Relaxed structures from a DFT study of these cases:
- a 2-atom Co cluster on α-cristobalite SiO2(101) with 2.4 OSiMe3 and 2.4 OH per nm²
- a single Co adatom on α-cristobalite SiO2(101) with 2.4 OSiMe3 and 2.4 OH per nm²
- a 3-atom Co cluster on α-cristobalite SiO2(101) with 2.4 OSiMe3 and 2.4 OH per nm²
- a 4-atom Co cluster on α-cristobalite SiO2(101) with 2.4 OSiMe3 and 2.4 OH per nm²
- a 5-atom Co cluster on α-cristobalite SiO2(101) with 2.4 OSiMe3 and 2.4 OH per nm²
- a 6-atom Co cluster on α-cristobalite SiO2(101) with 2.4 OSiMe3 and 2.4 OH per nm²

They can include metastable forms and reference structures, such as a clean host or a free molecule. Learned potentials proposed many of the starting structures, and made any amorphous part.

A slab (C12Co4H48O64Si36, net moment 8 μB), relaxed in r2SCAN+rVV10 with the first 40 atoms held:
164
Lattice="12.8567 0 0 -2.0524 12.6918 0 0 0 30.6" pbc="T T F"
H 7.08 2.814 2
H 3.353 5.987 2
H -0.375 9.16 2
H 8.755 12.333 2
H 1.73 0.184 2.474
H 10.859 3.357 2.474
H 7.132 6.53 2.474
H 3.405 9.703 2.474
O 5.86 1.102 3.332
O 2.133 4.275 3.332
O 11.262 7.448 3.332
O 7.535 10.621 3.332
Si 6.589 2.542 3.355
Si 2.862 5.715 3.355
Si -0.866 8.888 3.355
Si 8.264 12.061 3.355
Si 2.254 0.294 3.843
O 9.266 0.518 3.774
Si 11.383 3.467 3.843
O 5.539 3.691 3.774
Si 7.656 6.64 3.843
O 1.812 6.864 3.774
Si 3.929 9.813 3.843
O 10.942 10.037 3.774
O 0 2.816 3.898
O 9.129 5.989 3.898
O 5.402 9.162 3.898
O 1.675 12.335 3.898
Si 5.232 0.017 4.345
O 2.383 1.84 4.29
Si 1.505 3.19 4.345
O 11.512 5.013 4.29
Si 10.634 6.363 4.345
O 7.785 8.186 4.29
Si 6.907 9.536 4.345
O 4.058 11.358 4.29
O 7.806 2.577 4.414
O 4.078 5.75 4.414
O 0.351 8.923 4.414
O 9.48 12.096 4.414
Si 9.105 1.723 4.832
Si 5.378 4.894 4.841
Si 1.647 8.067 4.843
O 10.411 2.672 4.865
O 6.682 5.847 4.865
O 2.956 9.015 4.865
Si 10.778 11.234 4.856
O -0.774 12.19 4.865
O 5.248 0.634 5.84
O 1.54 3.805 5.844
O 10.688 6.992 5.839
O 6.918 10.165 5.839
O 8.89 1.114 6.304
O 5.198 4.288 6.324
O 1.427 7.476 6.326
O 10.591 10.637 6.347
O 9.693 5.021 7.201
O 5.912 8.194 7.224
Si 4.885 0.154 7.338
O 0.59 1.835 7.284
Si 1.185 3.335 7.347
Si 10.304 6.514 7.335
Si 6.536 9.682 7.333
O 2.183 11.368 7.268
O 11.157 0.586 7.584
O 3.651 6.92 7.631
Si 9.649 1.129 7.723
O 7.431 3.789 7.693
Si 5.913 4.317 7.77
Si 2.15 7.492 7.768
O -0.084 10.089 7.753
Si -1.6 10.641 7.825
O 3.787 1.142 7.998
O 0.075 4.311 7.998
O 9.191 7.494 7.973
O 5.433 10.655 8.01
O 6.211 0.222 8.248
Si 8.931 4.041 8.24
Si 5.117 7.213 8.239
Si 12.599 0.863 8.266
O 9.713 2.63 8.329
O 2.502 3.409 8.278
O 11.594 6.537 8.305
O 7.837 9.723 8.274
Si 1.408 10.386 8.305
O 5.924 5.819 8.379
O 2.215 8.987 8.387
O -1.538 12.147 8.426
O 8.825 0.161 8.702
O 5.091 3.339 8.746
O 1.324 6.537 8.764
O 10.391 9.698 8.807
Si 5.38 12.043 8.847
Si 3.712 2.508 8.856
Si -0.03 5.665 8.884
Si 9.029 8.825 8.89
O 8.987 4.653 9.737
O 5.055 7.84 9.733
O 12.47 1.503 9.752
H 12.044 2.363 9.825
H 4.648 8.704 9.848
O 1.414 11.007 9.804
H 1.011 11.87 9.933
H 8.41 5.389 9.966
H 7.826 2.125 10.304
O 3.464 2.145 10.409
O -0.22 5.264 10.428
O 8.689 8.412 10.397
O 5.166 11.773 10.415
H 2.672 5.305 10.577
H 4.404 4.954 10.679
H -0.192 8.236 10.713
H 6.142 1.976 10.807
H 6.68 6.085 10.84
H 10.934 7.937 10.872
C 7.175 1.848 11.136
C 3.453 4.891 11.215
H 9.971 0.323 11.316
H 6.29 9.909 11.252
C -0.967 7.842 11.379
Si 7.54 0.11 11.696
H 0.705 3.122 11.715
Si 3.162 3.127 11.714
C 7.253 6.299 11.746
Si -0.533 6.096 11.844
Si 7.871 8.052 11.801
H 7.377 2.562 11.943
H 8.032 5.549 11.893
H 10.143 4.944 12.04
H 3.553 5.528 12.098
C 6.431 9.205 12.071
C 9.341 0.037 12.163
H 5.509 8.631 12.184
H 1.344 1.603 12.329
H -0.99 8.491 12.257
C 1.478 2.687 12.351
H 1.728 6.86 12.51
H 7.611 11.746 12.508
H 6.562 6.171 12.592
H 5.394 3.233 12.657
C 11.009 5.084 12.691
H 3.335 12.233 12.749
H 11.418 4.092 12.91
H 9.533 0.753 12.97
C 0.956 6.231 12.956
H 6.577 9.78 12.988
C 4.447 2.792 13.056
C 4.376 12.254 13.081
H 1.403 5.28 13.239
H 9.873 7.571 13.217
C 9.037 8.266 13.235
H 4.622 1.742 13.295
H 9.435 9.283 13.278
H 1.316 3.029 13.375
H 4.633 11.248 13.416
H 10.672 5.516 13.635
H 6.508 0.235 13.94
H 4.014 3.32 13.946
H 0.625 6.725 13.876
H 8.473 8.088 14.157
Co 5.737 3.954 14.355
Co 8.005 3.697 14.668
Co 4.836 6.004 14.963
Co 6.937 5.487 15.526

A slab (C12Co4H48O64Si36, net moment 8 μB), relaxed in r2SCAN+rVV10 with the first 40 atoms held:
164
Lattice="12.8567 0 0 -2.0524 12.6918 0 0 0 30.6" pbc="T T F"
H 7.08 2.814 2
H 3.353 5.987 2
H -0.375 9.16 2
H 8.755 12.333 2
H 1.73 0.184 2.474
H 10.859 3.357 2.474
H 7.132 6.53 2.474
H 3.405 9.703 2.474
O 5.86 1.102 3.332
O 2.133 4.275 3.332
O 11.262 7.448 3.332
O 7.535 10.621 3.332
Si 6.589 2.542 3.355
Si 2.862 5.715 3.355
Si -0.866 8.888 3.355
Si 8.264 12.061 3.355
Si 2.254 0.294 3.843
O 9.266 0.518 3.774
Si 11.383 3.467 3.843
O 5.539 3.691 3.774
Si 7.656 6.64 3.843
O 1.812 6.864 3.774
Si 3.929 9.813 3.843
O 10.942 10.037 3.774
O 0 2.816 3.898
O 9.129 5.989 3.898
O 5.402 9.162 3.898
O 1.675 12.335 3.898
Si 5.232 0.017 4.345
O 2.383 1.84 4.29
Si 1.505 3.19 4.345
O 11.512 5.013 4.29
Si 10.634 6.363 4.345
O 7.785 8.186 4.29
Si 6.907 9.536 4.345
O 4.058 11.358 4.29
O 7.806 2.577 4.414
O 4.078 5.75 4.414
O 0.351 8.923 4.414
O 9.48 12.096 4.414
Si 9.091 1.713 4.817
Si 5.386 4.895 4.85
Si 1.647 8.07 4.837
O 10.4 2.664 4.866
O 6.681 5.856 4.862
O 2.957 9.015 4.867
Si 10.777 11.24 4.857
O -0.771 12.188 4.864
O 10.713 7.01 5.823
O 6.953 10.161 5.843
O 5.248 0.608 5.865
O 1.54 3.782 5.856
O 8.748 1.01 6.218
O 1.403 7.479 6.313
O 5.286 4.314 6.357
O 10.589 10.673 6.362
O 9.419 5.2 7.171
O 5.689 8.361 7.223
O 0.445 1.893 7.306
Si 10.164 6.63 7.285
Si 6.438 9.788 7.328
Si 4.822 0.272 7.395
O 11.047 0.512 7.362
Si 1.054 3.381 7.35
O 2.061 11.515 7.4
Si 9.58 1.13 7.585
O -0.064 4.451 7.84
O 3.529 6.941 7.775
Si 2.04 7.563 7.789
O 9.088 7.721 7.76
O 3.777 1.382 7.948
O 9.701 2.7 7.916
Si 5.861 4.473 7.862
O -0.181 10.246 7.935
Si -1.704 10.758 7.874
O 5.374 10.874 7.871
O 7.348 3.873 8.072
Si 8.94 4.061 8.201
Si 12.331 0.992 8.258
O 5.907 6.009 8.346
Si 5.008 7.348 8.284
O 2.131 9.074 8.342
O 6.094 0.327 8.402
O 2.292 3.481 8.391
O 11.356 6.576 8.37
O 7.654 9.776 8.394
Si 1.342 10.493 8.438
O -1.772 12.258 8.513
O 8.735 0.358 8.706
O 1.106 6.669 8.749
O 4.893 3.63 8.824
Si -0.199 5.726 8.819
Si 3.598 2.679 8.888
Si 8.931 8.899 8.856
O 10.258 9.827 8.851
Si 5.339 12.161 8.854
O 11.791 1.747 9.532
O 9.474 4.405 9.727
O 4.996 7.973 9.779
H 4.568 8.821 9.93
O 1.458 10.997 9.961
H 9.188 5.207 10.179
O 8.728 8.252 10.303
O -0.362 5.275 10.377
H 0.741 11.586 10.35
O 5.308 11.744 10.412
H 8.457 12.269 10.396
O 3.464 2.321 10.478
H 8.042 1.909 10.73
Co 11.205 3.387 10.674
Co -1.376 12.132 10.703
H 2.7 6.57 10.813
H 0.508 8.393 10.788
H 6.368 3.618 11.11
H 2.472 4.845 11.11
H 8.116 10.677 11.098
Co 1.934 1.155 11.223
H -1.128 7.978 11.296
C 8.062 11.752 11.273
H 5.627 0.389 11.351
Co -0.222 1.599 11.369
H 5.082 4.756 11.544
C 2.256 5.845 11.495
C -0.07 7.868 11.551
Si 6.323 12.305 11.633
C 8.34 1.482 11.691
Si 0.413 6.07 11.672
C 5.574 3.823 11.83
H 9.347 1.858 11.912
Si 4.342 2.436 11.927
H 8.309 5.516 11.892
H 10.039 5.977 11.878
Si 8.556 7.998 11.928
H 6.175 7.377 11.959
H 6.343 9.121 12.04
H 11.586 2.747 12.118
H 8.717 11.994 12.117
C 5.039 0.745 12.197
H 10.287 9.777 12.218
H 4.214 0.036 12.331
C 9.049 6.229 12.271
C 6.769 8.182 12.394
H 7.667 1.87 12.455
H 2.753 5.949 12.464
H 0.094 8.392 12.497
H 6.035 3.97 12.811
C 9.671 9.161 12.88
H 5.657 0.705 13.096
H 4.735 11.106 13.126
H 2.235 2.003 13.218
H 2.62 3.724 13.213
C 5.721 11.561 13.241
C 3.068 2.733 13.252
H 0.143 4.268 13.335
C -0.153 5.316 13.269
H 11.623 5.351 13.409
H 9.096 6.062 13.351
H 6.655 8.149 13.481
H 10.349 8.607 13.532
H 9.092 9.843 13.506
H 6.403 10.794 13.609
H 5.645 12.328 14.015
H 0.313 5.869 14.092
H 3.544 2.604 14.23

A slab (C12Co4H48O64Si36, net moment 8 μB), relaxed in r2SCAN+rVV10 with the first 40 atoms held:
164
Lattice="12.8567 0 0 -2.0524 12.6918 0 0 0 30.6" pbc="T T F"
H 7.08 2.814 2
H 3.353 5.987 2
H -0.375 9.16 2
H 8.755 12.333 2
H 1.73 0.184 2.474
H 10.859 3.357 2.474
H 7.132 6.53 2.474
H 3.405 9.703 2.474
O 5.86 1.102 3.332
O 2.133 4.275 3.332
O 11.262 7.448 3.332
O 7.535 10.621 3.332
Si 6.589 2.542 3.355
Si 2.862 5.715 3.355
Si -0.866 8.888 3.355
Si 8.264 12.061 3.355
Si 2.254 0.294 3.843
O 9.266 0.518 3.774
Si 11.383 3.467 3.843
O 5.539 3.691 3.774
Si 7.656 6.64 3.843
O 1.812 6.864 3.774
Si 3.929 9.813 3.843
O 10.942 10.037 3.774
O 0 2.816 3.898
O 9.129 5.989 3.898
O 5.402 9.162 3.898
O 1.675 12.335 3.898
Si 5.232 0.017 4.345
O 2.383 1.84 4.29
Si 1.505 3.19 4.345
O 11.512 5.013 4.29
Si 10.634 6.363 4.345
O 7.785 8.186 4.29
Si 6.907 9.536 4.345
O 4.058 11.358 4.29
O 7.806 2.577 4.414
O 4.078 5.75 4.414
O 0.351 8.923 4.414
O 9.48 12.096 4.414
Si 9.105 1.716 4.841
Si 5.379 4.893 4.849
Si 1.649 8.071 4.834
Si 10.777 11.233 4.847
O 10.403 2.679 4.869
O 6.683 5.846 4.866
O 2.957 9.017 4.864
O -0.776 12.191 4.865
O 5.248 0.653 5.834
O 1.5 3.854 5.83
O 10.649 6.965 5.845
O 6.97 10.165 5.833
O 8.921 1.075 6.309
O 5.217 4.3 6.344
O 1.425 7.493 6.316
O 10.585 10.598 6.317
O 0.371 1.976 7.188
O 2.068 11.448 7.224
Si 4.796 0.222 7.325
Si 1.055 3.435 7.332
O 5.923 8.247 7.256
Si 6.522 9.747 7.324
O 9.55 5.171 7.425
Si 10.245 6.636 7.371
O 3.659 6.968 7.612
Si 2.165 7.556 7.745
O 11.1 0.523 7.767
Si 9.604 1.119 7.771
Si 5.84 4.356 7.834
O -0.109 10.043 7.772
Si -1.588 10.696 7.78
O 5.374 10.758 7.844
O 3.71 1.254 7.923
O 7.353 3.782 7.865
O 9.181 7.719 7.904
O -0.004 4.465 7.999
Si 12.608 0.899 8.229
O -1.407 12.245 8.203
O 6.079 0.253 8.302
O 9.708 2.662 8.255
O 2.35 3.449 8.294
Si 8.873 4.032 8.33
O 11.552 6.696 8.308
Si 5.11 7.269 8.256
O 2.256 9.067 8.328
Si 1.38 10.427 8.281
O 5.904 5.87 8.404
O 7.751 9.853 8.357
O 1.32 6.637 8.749
O 8.675 0.254 8.759
O 4.932 3.443 8.797
O 10.334 9.915 8.834
Si 5.274 12.053 8.808
Si 3.573 2.566 8.86
Si -0.069 5.822 8.887
Si 9.009 8.991 8.898
O -0.11 1.476 9.728
O 5 7.896 9.747
H 4.657 8.789 9.849
O 1.405 11.058 9.777
O 8.994 4.384 9.939
H 0.846 11.821 9.957
H 12.062 2.069 10.163
H -0.035 8.682 10.228
H 8.571 5.156 10.334
O 5.045 11.553 10.32
O 3.298 2.132 10.385
O 8.75 8.481 10.387
O -0.267 5.597 10.47
H 7.357 1.855 10.711
H 5.61 1.572 10.812
H 11.205 8.38 10.851
C -0.595 8.373 11.113
Co 10.133 3.118 11.195
H 4.042 5.076 11.163
H 2.401 7.086 11.207
C 6.553 1.458 11.342
H 0.988 3.912 11.386
H 7.246 6.048 11.485
H 6.395 9.908 11.519
H 5.358 4.016 11.667
Si -0.005 6.712 11.7
H 7.297 12.502 11.715
Co 12.465 0.377 11.807
Si 4.899 12.385 11.755
Si 3.198 2.85 11.882
C 4.337 4.325 11.9
Si 8.204 8.268 11.936
H -0.434 9.141 11.875
H 5.737 8.337 11.966
H 8.924 5.854 12.109
C 1.809 6.863 12.097
H 6.534 2.077 12.242
C 1.415 3.317 12.197
C 7.996 6.43 12.19
C 6.534 9.05 12.177
H 0.962 2.268 12.271
Co 12.071 2.67 12.311
H 2.686 11.439 12.267
Co 10.42 1.16 12.386
H 2.222 5.972 12.566
C 6.58 12.477 12.582
H 1.94 7.696 12.796
C 3.659 11.446 12.762
H 4.344 4.809 12.88
H 9.58 10.076 12.891
H 3.993 10.409 12.856
H 10.859 6.037 13.034
H 2.965 0.721 13.077
H 10.388 8.522 13.108
C 9.418 9.017 13.122
H 8.63 0.742 13.15
H 4.64 1.28 13.194
C 3.603 1.602 13.193
H 1.342 3.843 13.154
C -0.925 6.128 13.207
H 7.599 6.225 13.188
H 6.427 9.387 13.21
H 6.863 11.659 13.239
H -0.579 5.148 13.545
H 3.535 11.853 13.767
H -0.772 6.833 14.031
H 9.025 8.954 14.14
H 3.381 2.03 14.175

A slab (C12Co4H48O64Si36, net moment 8 μB), relaxed in r2SCAN+rVV10 with the first 40 atoms held:
164
Lattice="12.8567 0 0 -2.0524 12.6918 0 0 0 30.6" pbc="T T F"
H 7.08 2.814 2
H 3.353 5.987 2
H -0.375 9.16 2
H 8.755 12.333 2
H 1.73 0.184 2.474
H 10.859 3.357 2.474
H 7.132 6.53 2.474
H 3.405 9.703 2.474
O 5.86 1.102 3.332
O 2.133 4.275 3.332
O 11.262 7.448 3.332
O 7.535 10.621 3.332
Si 6.589 2.542 3.355
Si 2.862 5.715 3.355
Si -0.866 8.888 3.355
Si 8.264 12.061 3.355
Si 2.254 0.294 3.843
O 9.266 0.518 3.774
Si 11.383 3.467 3.843
O 5.539 3.691 3.774
Si 7.656 6.64 3.843
O 1.812 6.864 3.774
Si 3.929 9.813 3.843
O 10.942 10.037 3.774
O 0 2.816 3.898
O 9.129 5.989 3.898
O 5.402 9.162 3.898
O 1.675 12.335 3.898
Si 5.232 0.017 4.345
O 2.383 1.84 4.29
Si 1.505 3.19 4.345
O 11.512 5.013 4.29
Si 10.634 6.363 4.345
O 7.785 8.186 4.29
Si 6.907 9.536 4.345
O 4.058 11.358 4.29
O 7.806 2.577 4.414
O 4.078 5.75 4.414
O 0.351 8.923 4.414
O 9.48 12.096 4.414
Si 9.11 1.724 4.849
Si 5.372 4.89 4.849
Si 1.65 8.07 4.832
Si 10.776 11.23 4.842
O 10.407 2.683 4.864
O 6.683 5.839 4.868
O 2.957 9.018 4.866
O -0.775 12.182 4.865
O 5.264 0.645 5.835
O 1.5 3.851 5.832
O 10.7 6.974 5.84
O 6.92 10.154 5.846
O 5.151 4.293 6.333
O 1.438 7.473 6.308
O 10.557 10.539 6.282
O 8.96 1.183 6.365
O 0.429 1.899 7.121
O 9.514 5.077 7.197
O 2.101 11.421 7.212
Si 4.811 0.205 7.324
Si 1.061 3.369 7.323
Si 10.214 6.545 7.31
O 5.864 8.242 7.284
Si 6.507 9.725 7.348
O 3.626 6.907 7.694
O -0.091 9.99 7.686
Si -1.586 10.612 7.729
O 11.128 0.612 7.842
Si 9.635 1.173 7.837
O 7.291 3.72 7.756
Si 5.78 4.319 7.818
Si 2.138 7.524 7.754
O 9.11 7.587 7.841
O 3.714 1.227 7.912
O -0.019 4.39 7.996
O 5.412 10.741 7.966
Si 8.777 4.082 8.221
Si 1.378 10.396 8.239
O -1.443 12.146 8.159
O 6.097 0.241 8.3
Si 12.692 0.883 8.262
O 2.346 3.422 8.296
Si 5.095 7.23 8.29
O 2.251 9.034 8.33
O 7.791 9.788 8.322
O 5.906 5.834 8.381
O 11.436 6.538 8.358
O 9.631 2.71 8.462
O 1.221 6.635 8.728
O 8.7 0.272 8.782
O 4.901 3.414 8.81
Si 9.023 8.873 8.827
O 10.382 9.747 8.77
Si 3.544 2.518 8.881
Si -0.111 5.739 8.878
Si 5.293 12.082 8.866
O 0.113 1.483 9.673
O 1.349 11.019 9.736
O 8.846 4.672 9.753
O 5.033 7.836 9.793
H 4.697 8.73 9.913
H 0.806 11.8 9.889
H 8.636 5.581 9.998
O 8.761 8.309 10.307
O 3.281 2.046 10.382
O 5.075 11.706 10.417
H 7.234 2.065 10.51
O -0.253 5.548 10.491
H 0.204 8.725 10.479
Co 10.154 3.228 10.628
H 5.537 1.753 10.883
H 2.63 7.01 10.941
H 11.453 8.252 11.015
H 1.41 3.918 11.156
C 6.548 1.693 11.279
C -0.353 8.279 11.305
H -0.76 12.484 11.26
Co 12.433 1.824 11.412
H 6.336 9.879 11.537
H 9.153 11.167 11.511
H 9.423 0.479 11.685
Si 0.3 6.588 11.702
Si 2.474 1.942 11.838
C 2.151 6.636 11.846
Si 4.997 12.67 11.779
C 1.109 3.198 11.927
Si 8.538 8.802 11.885
H 10.577 10.224 11.924
C 1.967 0.148 12.044
Co 11.875 3.882 11.976
H 6.621 2.378 12.127
H 2.577 5.66 12.082
H 6.144 8.202 12.057
C 9.518 10.357 12.149
H 0.796 12.192 12.066
H -0.248 8.953 12.159
C 6.733 9.108 12.202
H 10.128 3.627 12.284
Co 10.514 1.909 12.439
C 8.755 0.171 12.522
H 2.855 11.681 12.492
H 11.719 0.767 12.552
H 10.119 7.054 12.629
H 2.412 7.319 12.661
H 8.455 6.503 12.786
H 1.276 3.665 12.907
C 9.115 7.365 12.917
C 3.845 11.79 12.938
H 1.442 0.017 12.994
H 4.182 3.285 13.041
H 7.133 11.979 12.987
H 4.229 10.788 13.142
H 4.516 1.558 13.229
C 3.721 2.304 13.183
H 6.593 9.447 13.233
H 9.439 10.717 13.179
H 8.693 0.982 13.272
H 11.595 5.236 13.317
C -0.392 5.936 13.327
H 0.393 5.479 13.931
H -0.792 6.779 13.899
H 3.74 12.31 13.892
H 9.129 7.608 13.982
H 3.213 2.312 14.151

A slab (C12Co4H48O64Si36, net moment 8 μB), relaxed in r2SCAN+rVV10 with the first 40 atoms held:
164
Lattice="12.8567 0 0 -2.0524 12.6918 0 0 0 30.6" pbc="T T F"
H 7.08 2.814 2
H 3.353 5.987 2
H -0.375 9.16 2
H 8.755 12.333 2
H 1.73 0.184 2.474
H 10.859 3.357 2.474
H 7.132 6.53 2.474
H 3.405 9.703 2.474
O 5.86 1.102 3.332
O 2.133 4.275 3.332
O 11.262 7.448 3.332
O 7.535 10.621 3.332
Si 6.589 2.542 3.355
Si 2.862 5.715 3.355
Si -0.866 8.888 3.355
Si 8.264 12.061 3.355
Si 2.254 0.294 3.843
O 9.266 0.518 3.774
Si 11.383 3.467 3.843
O 5.539 3.691 3.774
Si 7.656 6.64 3.843
O 1.812 6.864 3.774
Si 3.929 9.813 3.843
O 10.942 10.037 3.774
O 0 2.816 3.898
O 9.129 5.989 3.898
O 5.402 9.162 3.898
O 1.675 12.335 3.898
Si 5.232 0.017 4.345
O 2.383 1.84 4.29
Si 1.505 3.19 4.345
O 11.512 5.013 4.29
Si 10.634 6.363 4.345
O 7.785 8.186 4.29
Si 6.907 9.536 4.345
O 4.058 11.358 4.29
O 7.806 2.577 4.414
O 4.078 5.75 4.414
O 0.351 8.923 4.414
O 9.48 12.096 4.414
Si 9.096 1.719 4.834
Si 1.647 8.074 4.827
O 10.413 2.657 4.867
Si 5.384 4.888 4.857
O 6.676 5.855 4.864
O 2.959 9.014 4.866
Si 10.777 11.237 4.851
O -0.775 12.195 4.867
O 5.306 0.665 5.823
O 6.984 10.16 5.835
O 1.493 3.807 5.858
O 10.68 6.934 5.856
O 8.804 1.062 6.273
O 5.258 4.274 6.349
O 1.387 7.522 6.315
O 10.594 10.663 6.352
O 2.083 11.439 7.137
Si 4.827 0.2 7.285
O 5.999 8.202 7.257
Si 6.553 9.721 7.324
O 0.339 2.012 7.359
Si 1.076 3.448 7.379
Si 10.278 6.603 7.395
O 9.677 5.122 7.502
O 3.662 7.056 7.506
O 10.996 0.527 7.614
Si 9.492 1.149 7.719
Si 2.171 7.616 7.714
O 3.702 1.219 7.836
Si 5.892 4.302 7.844
O -0.117 10.167 7.826
O 5.372 10.702 7.837
Si -1.617 10.758 7.832
O 9.238 7.749 7.861
O 7.408 3.809 7.959
O 0.066 4.517 8.054
Si 12.421 0.911 8.238
O 9.629 2.661 8.239
Si 5.091 7.273 8.218
O 6.052 0.183 8.331
O 2.378 3.421 8.334
O 11.608 6.767 8.333
O 2.227 9.111 8.331
Si 1.402 10.497 8.264
O -1.544 12.302 8.343
O 5.772 5.827 8.429
O 7.771 9.842 8.368
O 8.649 0.224 8.74
Si 8.884 4.233 8.667
Si 3.613 2.497 8.817
O 4.969 3.358 8.784
O 1.386 6.683 8.754
Si 5.271 11.994 8.812
Si -0.016 5.899 8.882
Si 9.035 8.969 8.892
O 10.342 9.927 8.872
H 7.271 5.843 9.484
O 8.203 5.605 9.593
O 12.05 1.51 9.736
O 4.941 7.913 9.701
O 1.505 11.178 9.736
H 4.728 8.848 9.793
H 1.229 12.095 9.84
Co 10.411 2.837 10.126
H 0.053 8.806 10.142
O 3.334 1.937 10.309
O 5.088 11.46 10.318
H -0.124 1.719 10.383
O 8.791 8.482 10.392
O -0.083 5.746 10.526
H 7.49 1.841 10.893
Co 9.222 4.611 10.928
H 5.77 1.417 10.969
H 2.703 7.293 10.997
H 11.399 8.47 10.968
H 1.052 3.662 11.066
C -0.377 8.527 11.104
H 4.119 4.834 11.187
Co 11.386 4.53 11.302
C 6.724 1.332 11.491
H 7.598 12.404 11.628
Si 0.337 6.926 11.692
H 6.253 9.536 11.658
Si 3.172 2.627 11.818
H 5.371 3.739 11.763
H -0.156 9.339 11.801
Si 5.15 12.253 11.787
C 4.344 4.069 11.934
C 2.172 7.033 11.912
H 5.981 7.819 11.916
C 1.389 3.155 11.975
Si 8.393 8.334 11.978
H 9.688 6.215 12.066
H 0.733 2.301 12.173
H 7.906 5.918 12.25
C 6.584 8.671 12.232
H 2.584 6.099 12.295
H 6.66 1.878 12.437
Co 10.025 2.921 12.396
H 2.956 11.339 12.444
C 6.892 12.209 12.442
C 8.739 6.58 12.524
H 9.462 10.509 12.514
H 2.384 7.811 12.652
H 1.237 3.843 12.811
H 2.905 0.43 12.903
H 4.299 4.538 12.921
C 3.956 11.338 12.883
H 7.159 11.264 12.912
H 10.488 9.169 13.019
C 9.454 9.513 12.961
H 4.271 10.298 12.994
H 4.547 1.03 13.145
C 3.501 1.326 13.099
H 9.087 0.314 13.18
H 11.85 5.372 13.227
C -0.443 6.322 13.287
H 6.38 8.863 13.289
H 8.873 6.489 13.604
H 11.705 7.058 13.675
H 3.895 11.777 13.882
H 0.327 6.168 14.047
H 9.079 9.61 13.983
H 3.213 1.699 14.086
